Cu4Hg2Si2S4Te3Se (space group P1) by HSE06 → formation energy referenced to the C2 phases of Cu2HgSiS2Se2 and Cu2HgSiS2Te2 5.579 meV per atom
triclinic HgCu2SiS2TeSe (space group P1) by r2SCAN → formation energy referenced to the C2 phases of Cu2HgSiS2Se2 and Cu2HgSiS2Te2 5.139 meV per atom